MgFeAlO4 [Imma], N substituting for O (next to 2 Al, 1 Fe and 1 Mg), 1 in 16 by DD-PBE0 -> calculated width of the largest electronic gap close to E$_F$ 2.599 eV, calculated HOMO-LUMO gap 2.599 eV, net spin magnetization integrated over the cell 1 Bohr magnetons, maximum local spin moment 4.143 Bohr magnetons